{"compound": "O adlayer formed by exposing a monolayer of Pd on Pt(111) to 1 langmuir of O2 at 700 K", "method": "BEEF-vdW (VASP)", "differential adsorption energy of atomic oxygen at the coverage reached [eV]": -1.06, "E_ads,avg(O) [eV]": -1.06}
{"compound": "Si-site B impurity in the amorphous overlayer of Ti0.50(Si,Ge)0.50/Si0.5Ge0.5 contact sample #4 (site #4, neighbors Ti ×3, Ge ×2, Si ×2)", "method": "HSE06+SOC", "segregation energy relative to the bulk [eV]": -0.66, "change in n-type Schottky barrier height [eV]": -0.08}
{"compound": "F hopping along Ge(for Si³⁺)-O-Si³⁺ at a Si(110)/SiO2 interface, model D (across 13: Si-O-Si 137°) with charge -1", "method": "HSE06 (VASP, on relaxed structures, force limit: 0.015)", "migration energy [eV]": 1.80}
{"compound": "a Σ5(210) grain boundary in Cu with C in hole 2", "method": "LDA (SIESTA, on a learned potential's structure, single-ζ, grid ry: 500, mesh ang: 44, reach ang: 12, transmission mesh ang: 220)", "specific resistance [fΩ m²]": 0.921}